Compound	Space group	System	Theory	Remark	Result
InAl3P4	P-43m	Pt replacing Al, alloy with ordered site occupancies	DD-RSH-CAM	-	free-to-bound emission linewidth at 300 K (hole capture in charge state -1) 0.27 eV
cubic GaAs	-	vacancy–N defect pair (Vac_As–N_As), charge +3, atom: Ga with 1 N at 1.97 Å and 2 As at 2.45 Å, 2.0 Å from the defect	PBEsol ΔSCF on r²SCAN geometries	such values missed their lab check, which had only other elements; one k-point can split like atoms by about 0.3 eV; less sure, as charge may have moved towards the hole	Ga 2p core-level binding energy shift from the defect-free crystal 1.37 eV
one Ti adatom on strained Ru(0001) (εxx = εyy = +1.5%)	-	-	RPBE	not checked against measurements	lowest hopping diffusion barrier 0.354 eV
Ru(acac)3 adsorbed on Al-terminated RuAl(100) precovered with 14.9 Al per nm²	-	1.61 nm² cell, acac: acetylacetonate	rev-vdW-DF2	this method missed its lab check on clean surfaces; the layer is metastable	adsorption energy E_ads (negative = bound) -3.90 eV
interstitial H near the interface of nitrided SiO2 on Si(110)	-	9.4 Å on the Si side of interface 1, coordinated by 2 Si at charge +1 and by 1 Si at charge -1	DFT (r2SCAN)	one site in one model; a metastable level in HSE06; its depth differs with its charge; the same calculation in HSE06 missed its lab check	trap energy ET − EV for the 0/-1 transition, referenced to the Si valence band 0.55 eV
Ti_Mg + V_Mg co-doped rocksalt MgO (2 and 2 per 16 f.u.)	-	minimum-energy configuration among those sampled, fully optimized, C2/m symmetry, a ≤ b ≤ c in pseudocubic notation	DFT-PBEsol	not checked against measurements	lattice constant a 4.196 angstrom; lattice constant b 4.196 angstrom; cell length c 4.254 angstrom; V/f.u. 18.72 Å^3; max. cell-angle deviation from 90° 0.9 deg
the third transition state in the aqueous cleavage of the Ge-O bond of GeF3-OSi(OH)3 (a cluster model of a silicate of Ge) by H3PO4	-	3 further explicit waters, etchant at 1 mol/L, associative path; at this point: Ge-O forms	ωB97M-V/SMD//B3LYP-D4	-	Wiberg bond order (WBO) of the germanium–oxygen bond to the leaving group 0.68; intrinsic atomic orbital (IAO) charge on the Ge center 1.88 e; q_IAO(leaving O) -0.98 e; WBI(Ge–O, forming) 0.04
reaction Hf(NH3)CpCl3* → Hf(HCl)(NH2)CpCl2* on Hf/N-terminated HfN(100)	-	-	RPBE//rev-vdW-DF2	an adsorbate's ring lies on the surface, and has nearly left its metal; the barrier may be far too high, as the path may not begin at the reactant's lowest pose; a reactant or product has no intact minimum; further bonds break past the saddle	energy barrier for the surface reaction from the adsorbed initial state 1.81 eV
o-HfO2	Pca2_1	vacancy–Ti defect pair (Vac_O–Ti_Hf), charge -1, spin 1/2, on the O site with 4 Hf at a mean 2.18 Å, about C1 symmetry, nucleus: O with 1 Ti at 1.99 Å and 2 Hf at 2.06 to 2.10 Å, 1.99 Å from the atom with the most spin	hybrid DFT (HSE06)	the electron may be partly the host's own	p contribution to the site's PAW-sphere spin magnetisation -0.011 electrons
amorphous In-Ga-Zn oxide (In:Ga:Zn = 10:1:1)	-	In atom (neighbours O at 2.00, 2.08, 2.09, 2.15 and 2.59 Å; nearest metal Zn at 3.06 Å; 3.72 Å from the defect) at an O vacancy (charge +1; the missing O was bonded to 3 In; nearest metals In at 2.2 Å, In at 2.3 Å, In at 2.8 Å, Zn at 3.6 Å and In at 3.7 Å)	HSE06 on r²SCAN geometries	not checked against measurements; a learned potential made the glass; it may ionize in a larger cell; this method's Ga and In couplings were 30 to 70% too small in two measured radicals; the isotropic part lacks core polarization; this form is never the stable one in HSE06	a_iso(¹¹⁵In) 75.9 MHz; ¹¹⁵In HFCC (smallest-magnitude principal component) 74.7 MHz; ¹¹⁵In A-tensor principal value (middle by absolute value) 75.7 MHz; ¹¹⁵In hyperfine interaction along the principal axis of strongest coupling 77.3 MHz
Ni2Si	Pnma	neutral Ni vacancy defect	RPBE on r²SCAN geometries	not checked against measurements	E_form vs. elemental bulk Ni 1.13 eV
saddle point for F migration into the Rh(100) surface	-	F adlayer at 10.4 atoms nm⁻², 6 per cell, its weakest-bound atom between the most stable site no deeper than 2.15 Å and the most stable site 2.15–4.3 Å deep, other adatoms left on the surface	rev-vdW-DF2	rough, as the saddle is mainly a motion of other atoms; the saddle leads to a state with a displaced host atom; the saddle leads to a state with another adatom moved	F vibrational frequency (lower of two transverse modes, frozen lattice) 402 cm⁻¹; frequency ν of the stiffer of the two F vibrations perpendicular to the diffusion path, host held fixed 429 cm⁻¹